DFT results

BaTi6O13 in P-1 by DFT-r2SCAN => maximum phonon wavenumber 863 cm⁻¹, highest LO phonon frequency at Γ 863 cm⁻¹, centroid of the phonon DOS 378 cm⁻¹, Debye temperature from the mean phonon frequency 725 K, maximum phonon gap 14 cm⁻¹, zero-point vibrational energy (ZPVE) 70.3 meV/atom
LaCo2As2 in I4/mmm by DFT-r2SCAN => maximum phonon wavenumber 272 cm⁻¹, centroid of the phonon DOS 167 cm⁻¹, Debye temperature from the mean phonon frequency 320 K, maximum phonon gap 0 cm⁻¹, zero-point vibrational energy (ZPVE) 31.0 meV/atom, constant-volume specific heat capacity at 298 K 0.288 J/(g K)
CeB4O6(OH)2Cl in Cc by r2SCAN+U => maximum phonon wavenumber 3654 cm⁻¹, highest LO phonon frequency at Γ 3654 cm⁻¹, centroid of the phonon DOS 734 cm⁻¹, Debye temperature from the mean phonon frequency 1409 K, maximum phonon gap 2125 cm⁻¹, zero-point vibrational energy (ZPVE) 136.6 meV/atom
gamma-Ca2SiO4 in Pnma by DFT-r2SCAN => maximum phonon wavenumber 1014 cm⁻¹, highest LO phonon frequency at Γ 1014 cm⁻¹, centroid of the phonon DOS 415 cm⁻¹, Debye temperature from the mean phonon frequency 796 K, maximum phonon gap 233 cm⁻¹, zero-point vibrational energy (ZPVE) 77.2 meV/atom
PrV2O6(IO3) in Pbcm by DFT-r2SCAN => maximum phonon wavenumber 1024 cm⁻¹, centroid of the phonon DOS 380 cm⁻¹, Debye temperature from the mean phonon frequency 730 K, maximum phonon gap 42 cm⁻¹, zero-point vibrational energy (ZPVE) 70.7 meV/atom, constant-volume specific heat capacity at 298 K 0.469 J/(g K)
AgMnCr4Se8 in F-43m by DFT-r2SCAN => maximum phonon wavenumber 273 cm⁻¹, centroid of the phonon DOS 165 cm⁻¹, Debye temperature from the mean phonon frequency 317 K, maximum phonon gap 14 cm⁻¹, zero-point vibrational energy (ZPVE) 30.7 meV/atom, constant-volume specific heat capacity at 298 K 0.328 J/(g K)
BiFeIn2O6 in R3 by r2SCAN+U => maximum phonon wavenumber 599 cm⁻¹, highest LO phonon frequency at Γ 598 cm⁻¹, centroid of the phonon DOS 297 cm⁻¹, Debye temperature from the mean phonon frequency 570 K, maximum phonon gap 10 cm⁻¹, zero-point vibrational energy (ZPVE) 55.3 meV/atom
NiSnTeO6 in P-31c by r2SCAN+U => maximum phonon wavenumber 763 cm⁻¹, centroid of the phonon DOS 399 cm⁻¹, Debye temperature from the mean phonon frequency 765 K, maximum phonon gap 24 cm⁻¹, zero-point vibrational energy (ZPVE) 74.2 meV/atom, constant-volume specific heat capacity at 298 K 0.407 J/(g K)
FeB2O4 in P-1 by r2SCAN+U => maximum phonon wavenumber 1224 cm⁻¹, highest LO phonon frequency at Γ 1220 cm⁻¹, centroid of the phonon DOS 598 cm⁻¹, Debye temperature from the mean phonon frequency 1146 K, maximum phonon gap 0 cm⁻¹, zero-point vibrational energy (ZPVE) 111.1 meV/atom
Sn3O4 in Pbam by DFT-r2SCAN => maximum phonon wavenumber 625 cm⁻¹, centroid of the phonon DOS 293 cm⁻¹, Debye temperature from the mean phonon frequency 561 K, maximum phonon gap 0 cm⁻¹, zero-point vibrational energy (ZPVE) 54.4 meV/atom, constant-volume specific heat capacity at 298 K 0.341 J/(g K)
Y2WO6 in P2/c by DFT-r2SCAN => maximum phonon wavenumber 857 cm⁻¹, highest LO phonon frequency at Γ 857 cm⁻¹, centroid of the phonon DOS 366 cm⁻¹, Debye temperature from the mean phonon frequency 703 K, maximum phonon gap 20 cm⁻¹, zero-point vibrational energy (ZPVE) 68.1 meV/atom
YbCo2 in Fd-3m by DFT-r2SCAN => maximum phonon wavenumber 260 cm⁻¹, centroid of the phonon DOS 141 cm⁻¹, Debye temperature from the mean phonon frequency 271 K, maximum phonon gap 0 cm⁻¹, zero-point vibrational energy (ZPVE) 26.3 meV/atom, constant-volume specific heat capacity at 298 K 0.246 J/(g K)
Ag2CdGeTe3Se in Cm by r2SCAN+rVV10 (remark: may be too low, without LO-TO splitting) => maximum phonon wavenumber 252 cm⁻¹
LaCoB3O7 in Cmme by r2SCAN+U => maximum phonon wavenumber 1328 cm⁻¹, highest LO phonon frequency at Γ 1314 cm⁻¹, centroid of the phonon DOS 560 cm⁻¹, Debye temperature from the mean phonon frequency 1075 K, maximum phonon gap 0 cm⁻¹, zero-point vibrational energy (ZPVE) 104.2 meV/atom
LiSr3RuO6 in R-3c by DFT-r2SCAN => maximum phonon wavenumber 679 cm⁻¹, centroid of the phonon DOS 296 cm⁻¹, Debye temperature from the mean phonon frequency 569 K, maximum phonon gap 63 cm⁻¹, zero-point vibrational energy (ZPVE) 55.1 meV/atom, constant-volume specific heat capacity at 298 K 0.484 J/(g K)
ZrPN3 in C2/c by DFT-r2SCAN => maximum phonon wavenumber 1185 cm⁻¹, highest LO phonon frequency at Γ 1149 cm⁻¹, centroid of the phonon DOS 512 cm⁻¹, Debye temperature from the mean phonon frequency 983 K, maximum phonon gap 113 cm⁻¹, zero-point vibrational energy (ZPVE) 95.3 meV/atom
monoclinic Nb12O29 by DFT-r2SCAN (remark: has imaginary modes; may be too low, without LO-TO splitting) => maximum phonon wavenumber 968 cm⁻¹
La3V2N6 in I4/mmm by DFT-r2SCAN => maximum phonon wavenumber 761 cm⁻¹, centroid of the phonon DOS 327 cm⁻¹, Debye temperature from the mean phonon frequency 626 K, maximum phonon gap 0 cm⁻¹, zero-point vibrational energy (ZPVE) 60.7 meV/atom, constant-volume specific heat capacity at 298 K 0.362 J/(g K)
Th2N2Te in I4/mmm by DFT-r2SCAN => maximum phonon wavenumber 661 cm⁻¹, highest LO phonon frequency at Γ 612 cm⁻¹, centroid of the phonon DOS 251 cm⁻¹, Debye temperature from the mean phonon frequency 481 K, maximum phonon gap 141 cm⁻¹, zero-point vibrational energy (ZPVE) 46.6 meV/atom
C5H10N2O in Cc by r2SCAN+rVV10 => maximum phonon wavenumber 3375 cm⁻¹, highest LO phonon frequency at Γ 3375 cm⁻¹, centroid of the phonon DOS 1243 cm⁻¹, Debye temperature from the mean phonon frequency 2384 K, maximum phonon gap 1069 cm⁻¹, zero-point vibrational energy (ZPVE) 231.2 meV/atom
Li2MnSiO4 in Pmn2_1 by r2SCAN+U => maximum phonon wavenumber 990 cm⁻¹, highest LO phonon frequency at Γ 990 cm⁻¹, centroid of the phonon DOS 448 cm⁻¹, Debye temperature from the mean phonon frequency 859 K, maximum phonon gap 177 cm⁻¹, zero-point vibrational energy (ZPVE) 83.2 meV/atom
V5S6 in P-31c by DFT-r2SCAN => maximum phonon wavenumber 363 cm⁻¹, centroid of the phonon DOS 247 cm⁻¹, Debye temperature from the mean phonon frequency 474 K, maximum phonon gap 0 cm⁻¹, zero-point vibrational energy (ZPVE) 45.9 meV/atom, constant-volume specific heat capacity at 298 K 0.541 J/(g K)
ZnMnTeO6 in P-31c by r2SCAN+U => maximum phonon wavenumber 725 cm⁻¹, centroid of the phonon DOS 407 cm⁻¹, Debye temperature from the mean phonon frequency 781 K, maximum phonon gap 64 cm⁻¹, zero-point vibrational energy (ZPVE) 75.7 meV/atom, constant-volume specific heat capacity at 298 K 0.466 J/(g K)
CaZnTi2O6 in C2/c by DFT-r2SCAN => maximum phonon wavenumber 891 cm⁻¹, highest LO phonon frequency at Γ 891 cm⁻¹, centroid of the phonon DOS 368 cm⁻¹, Debye temperature from the mean phonon frequency 706 K, maximum phonon gap 53 cm⁻¹, zero-point vibrational energy (ZPVE) 68.5 meV/atom